Calculated properties

[RPBE on r2SCAN+rVV10 geometries] (111)-oriented polar orthorhombic Hf0.5Zr0.5O2 (space group Pca2_1) between short-circuited (0001)-oriented ruthenium electrodes, 6 cation planes thick, ordered alloy, hcp Ru strained to fit the film, abrupt single-domain model, polarization counted from cubic fluorite, with W in place of all the outermost cations and 1 O added for each outermost cation at its top interface, polarized away from the top interface (remark: not checked against measurements; the film became distorted at an interface): shift of the top interface's electron barrier from the stoichiometric interface's = -0.05 eV
[r2SCAN+rVV10] (001)-oriented polar orthorhombic Hf0.5Zr0.5O2 (space group Pca2_1) between short-circuited (110)-oriented molybdenum electrodes, 8 cation planes thick, ordered alloy, bcc Mo strained to fit the film, abrupt single-domain model, polarization counted from cubic fluorite, with Y in place of all the outermost cations and 1/2 O removed for each outermost cation at its top interface, polarized toward the top interface (remark: not checked against measurements): shift of the top interface's electron barrier from the stoichiometric interface's = -0.55 eV
[RPBE on r2SCAN+rVV10 geometries] (001)-oriented polar orthorhombic Hf0.5Zr0.5O2 (space group Pca2_1) between short-circuited (110)-oriented tungsten electrodes, 8 cation planes thick, ordered alloy, bcc W strained to fit the film, abrupt single-domain model, polarization counted from cubic fluorite, with 1/2 F added for each outermost cation at its top interface, polarized toward the top interface (remark: not checked against measurements): shift of the top interface's electron barrier from the stoichiometric interface's = 0.06 eV
[RPBE on r2SCAN+rVV10 geometries] (0001)-oriented wurtzite Al0.67Sc0.33N between shorted (111)-oriented aluminum electrodes, 8 cation planes thick, ordered alloy with zigzag chains of the rarer cation, fcc Al strained to fit the film, abrupt single-domain model, with 1 N added for each outermost cation at its top interface, polarized away from the top interface (remark: not checked against measurements; an electrode reconstructed; an electrode reconstructed in the reference capacitor): shift of the top interface's electron barrier from the stoichiometric interface's = 0.50 eV